Task: estimate the HSE06 on r2SCAN geometries result for an O atom (bonded to 1 In, 1 Ga and 1 Zn; 3.57 Å from the defect) at an O vacancy holding one H (charge +1; as H on metal; the missing O was bonded to 1 In, 1 Ga and 2 Zn; nearest metals Ga at 1.9 Å, Zn at 2.3 Å, Zn at 2.4 Å, In at 2.5 Å and Zn at 3.2 Å) in glassy InGaZnO4 (remark: such values missed their lab check; a learned potential made the glass; the sign means little, as η is near 1).
Answer: ¹⁷O NMR quadrupolar coupling parameter C_Q 5.02 MHz

Q: What does DFT-r2SCAN give for an O atom (bonded to 3 In and 1 Zn; to 2 In and 1 Zn without the defect; 2.93 Å from the defect) at interstitial H (charge -1; as H on metal; nearest metals Ga at 1.6 Å, Zn at 2.1 Å, In at 3.1 Å, Zn at 3.2 Å and In at 3.3 Å) in In-Ga-Zn oxide (amorphous, 3:1:2 metal atomic ratio) (remark: such values missed their lab check; a learned potential made the glass; usually not the lowest form at this charge; includes a lasting rearrangement of the glass)?
A: The ¹⁷O NMR quadrupolar coupling parameter C_Q is -2.73 MHz and the quadrupole asymmetry parameter η is 0.79.

Task: estimate the LAK on r2SCAN geometries result for an O atom (of a hydroxyl; neighbours Zn at 1.97 Å (which has 4 O), In at 2.14 Å (5 O); H at 0.970 Å; 0.97 Å from the defect) at interstitial H (charge +1; as a hydroxyl; nearest metals Zn at 2.5 Å, Zn at 2.5 Å, In at 2.7 Å, Ga at 2.9 Å and Zn at 3.0 Å) in In-Ga-Zn oxide (amorphous, 1:3:6 metal atomic ratio) (remark: such values missed their lab check; a learned potential made the glass; the structure isn't a minimum in HSE06; the sign means little, as η is near 1).
Answer: ¹⁷O NMR quadrupolar coupling parameter C_Q -7.16 MHz and quadrupole asymmetry parameter η 0.98

Q: What does LAK on r2SCAN geometries give for an O atom (bonded to 4 Ga at 1.93 to 2.30 Å) in glassy Ga2O3 (defect-free quenched configuration #1) (remark: such values missed their lab check; a learned potential made the glass)?
A: The ¹⁷O NMR quadrupolar coupling parameter C_Q is -3.92 MHz.

Task: estimate the HSE06 on r2SCAN geometries result for an O atom (bonded to 2 In, 1 Ga and 1 Zn; 3.84 Å from the defect) at an O vacancy (charge 0; the missing O was bonded to 2 In and 1 Zn; nearest metals In at 2.0 Å, Zn at 2.1 Å, In at 2.6 Å, In at 2.7 Å and Ga at 3.4 Å) in In-Ga-Zn oxide (amorphous, 3:1:1 metal atomic ratio) (remark: such values missed their lab check; a learned potential made the glass; it may ionize in a larger cell).
Answer: ¹⁷O NMR quadrupolar coupling parameter C_Q -2.50 MHz

Q: What does LAK on r2SCAN geometries give for an O atom (bonded to 3 Ga and 1 Zn at 1.87 to 2.14 Å) in amorphous ternary oxide containing gallium and zinc in a mole ratio of 5 to 1 (defect-free quenched configuration #1) (remark: such values missed their lab check; a learned potential made the glass)?
A: The ¹⁷O NMR quadrupolar coupling parameter C_Q is 1.74 MHz.

Q: What does DFT-r2SCAN give for an O atom (bonded to 2 Ga and 2 Zn; 2.92 Å from the defect) at an O vacancy holding two H (charge +2; as one H on metal and a hydroxyl; the missing O was bonded to 1 In, 1 Ga and 2 Zn; nearest metals Ga at 1.7 Å, Zn at 2.1 Å, Zn at 2.3 Å, In at 2.8 Å and Ga at 3.5 Å) in In-Ga-Zn oxide (amorphous, 1:3:2 metal atomic ratio) (remark: such values missed their lab check; a learned potential made the glass)?
A: The ¹⁷O NMR quadrupolar coupling parameter C_Q is 2.88 MHz and the quadrupole asymmetry parameter η is 0.72.

Task: estimate the LAK on r2SCAN geometries result for an O atom (bonded to 2 In, 1 Ga and 1 Zn; 3.15 Å from the defect) at an O vacancy (charge +2; the missing O was bonded to 1 In, 1 Ga and 2 Zn; nearest metals Zn at 2.3 Å, Zn at 2.3 Å, Ga at 2.9 Å, Ga at 3.2 Å and In at 3.7 Å) in In-Ga-Zn oxide (amorphous, 4:2:3 metal atomic ratio) (remark: such values missed their lab check; a learned potential made the glass; includes a lasting rearrangement of the glass).
Answer: ¹⁷O NMR quadrupolar coupling parameter C_Q -3.06 MHz

Task: estimate the LAK on r2SCAN geometries result for an O atom (bonded to 2 In and 1 Zn; 2.80 Å from the defect) at an O vacancy holding one H (charge +1; as H on metal; the missing O was bonded to 1 In, 1 Ga and 1 Zn; nearest metals Ga at 1.8 Å, In at 2.0 Å, Zn at 2.8 Å, In at 3.4 Å and Zn at 3.7 Å) in In-Ga-Zn oxide (amorphous, 5:1:6 metal atomic ratio) (remark: such values missed their lab check; a learned potential made the glass).
Answer: ¹⁷O NMR quadrupolar coupling parameter C_Q 4.02 MHz

Task: estimate the DFT-r2SCAN result for an O atom (bonded to 1 In and 3 Zn; to 1 In and 4 Zn without the defect; 3.08 Å from the defect) at an O vacancy holding one H (charge -1; as H on metal; the missing O was bonded to 2 In and 1 Ga; nearest metals In at 1.9 Å, Ga at 2.1 Å, In at 2.3 Å, Zn at 2.7 Å and Zn at 3.2 Å) in In-Ga-Zn oxide (amorphous, 2:1:1 metal atomic ratio) (remark: such values missed their lab check; a learned potential made the glass; it may ionize in a larger cell; metals trap two of the electrons, and in HSE06 such forms are almost never as stable as charge +1).
Answer: ¹⁷O NMR quadrupolar coupling parameter C_Q 1.72 MHz and quadrupole asymmetry parameter η 0.38

Q: What does LAK on r2SCAN geometries give for an O atom (bonded to 4 Zn; 3.18 Å from the defect) at an O vacancy holding one H (charge +1; as H on metal; the missing O was bonded to 1 Ga and 2 Zn; nearest metals Ga at 1.7 Å, Zn at 1.9 Å, Zn at 2.9 Å, Ga at 3.4 Å and Zn at 3.4 Å) in In-Ga-Zn oxide (amorphous, 1:1:4 metal atomic ratio) (remark: such values missed their lab check; a learned potential made the glass)?
A: The ¹⁷O NMR quadrupolar coupling parameter C_Q is -2.03 MHz.

Q: What does HSE06 on r2SCAN geometries give for an O atom (neighbours Ga at 1.85 Å (which has 4 O), Ga at 1.86 Å (4 O), Ga at 1.88 Å (5 O); 2.97 Å from the defect) at an O vacancy holding one H (charge +1; as H on metal; the missing O was bonded to 3 Ga; nearest metals Ga at 1.9 Å, Ga at 2.3 Å, Ga at 2.3 Å, Zn at 2.5 Å and Ga at 3.4 Å) in amorphous In-Ga-Zn oxide (In:Ga:Zn = 1:2:1) (remark: such values missed their lab check; a learned potential made the glass)?
A: The ¹⁷O NMR quadrupolar coupling parameter C_Q is 5.78 MHz and the quadrupole asymmetry parameter η is 0.43.